compound  space group  theory  remark  formation energy per atom [eV/atom]  measured
Y2Fe17C3  R-3m  DFT-PBEsol  -  -0.10  -
CsLaTi2Se6  P-6m2  PET-OMat-S (machine-learned potential)  -  -1.23  -
SnPtS4  P-3m1  rVV10  -  -0.47  -
Rh-Pt-Al compound RhPtAl2  P4/mmm  PET-OMat-S (machine-learned potential)  -  -1.00  -
Ru-Ni compound Ru3Ni2  Immm  DFT (r2SCAN)  doubtful: it includes the strain energy of another functional's geometry  0.16  -
TaNbC2  R-3m  PET-OMat-S (machine-learned potential)  -  -0.58  -
GeSiC  P3m1  DFT-PBEsol  -  0.36  -
palladium tin antimonide (PdSnSb2)  R3m  DFT-PBEsol  -  0.06  -
tungsten arsenide (WAs2)  I4/mmm  DFT (LDA)  -  0.18  -
ScIn3O6  R3  SevenNet-0 (machine-learned potential)  -  -2.07  -
Pt-In-Al compound Pt3In5Al  P3m1  DFT-PBEsol  -  -0.51  -
Mo-Mn-Hg-Al compound MoMnHgAl9  P-6m2  MACE-MPA-0 (machine-learned potential)  -  -0.02  -
InB3N4  C2/m  rev-vdW-DF2  -  -0.64  -
IrNi7Ge2Si6  Pm  MACE-MPA-0 (machine-learned potential)  -  -0.47  -
TaNb2CN2  C2/m  DFT-PBE  -  -0.88  -
MoN  P63/mmc  DFT (r2SCAN)  doubtful: it includes the strain energy of another functional's geometry  -0.50  MoN (phase not stated): formation enthalpy -70 kJ/mol, or -0.363 eV/atom
Co-Ag-Cu compound CoAg2Cu  Pmm2  MS2  doubtful: it includes the strain energy of another functional's geometry  0.24  -
Nb-Ta-Ir-Pt compound NbTa5IrPt  Pmm2  PET-OMat-S (machine-learned potential)  -  -0.46  -
hafnium niobium arsenide (HfNbAs4)  Cm  DFT-PBEsol  -  -0.62  -
La-In compound LaIn3  Pm-3m  DFT (LDA)  -  -0.55  formation enthalpy -49.94 kcal/mol, or -0.5414 eV/atom (AuCu3 type, 298 K, DTA)
erbium zirconium carbide (ErZrC2)  R-3m  DFT-PBEsol  -  -0.42  -
NiPdGeSi  Pmn2_1  DFT-PBE  doubtful: it includes the strain energy of another functional's geometry  -0.39  -
AlBNAs  P-6m2  optB88-vdW  doubtful: it includes the strain energy of another functional's geometry  -0.30  -
Zn2TeS  Cm  DFT-PBEsol  -  -0.57  -